Computed values

PBEsol gives an isolated sheet of Ta3PtS8 (tantalum platinum sulfide) (remark: doubtful: it includes the strain energy of another functional's geometry) a mixing enthalpy ΔH_mix with respect to TaS2 and PtS2 in the same 2D structure of 103.8 meV/atom.